First-principles data

Rb4Zr6BCl18 (C2/m) / r²SCAN+rVV10 shifted to the HSE06 gap / calculated excess of the optical onset over the energy gap: 1.19 eV / direct optical absorption onset E_onset at 10 μm⁻¹: 1.89 eV / optical absorption coefficient for vertical transitions at a wavelength of 589 nm: 0.65 per μm / photovoltaic efficiency limit of a 0.5 μm film from direct optical transitions: 5.5 %